{"compound": "ZrO2", "space_group": "P42/nmc", "system": "on the lattice of SnO2", "method": "DFT-LDA", "reciprocal of the direction-averaged inverse hole effective mass [m₀]": 1.176}
{"compound": "Na3LiZn2S4", "space_group": "#44", "system": "+1.6% uniaxial strain along [100]", "method": "DFT (PBE)", "remark": "doubtful", "reciprocal of the direction-averaged inverse hole effective mass [m₀]": 0.681}
{"compound": "ScNbO4", "space_group": "#115", "method": "DFT (PBE)", "reciprocal of the direction-averaged inverse hole effective mass [m₀]": 1.291}
{"compound": "In3GaSe3S", "space_group": "P3m1", "method": "PBE+D3(BJ)", "reciprocal of the direction-averaged inverse hole effective mass [m₀]": 0.157}